DFT results

formula  space group  case  method  mean electron mass [electron masses]
Li2SiSeO6  R3  on the lattice of Li2SiTeO6  LDA  0.76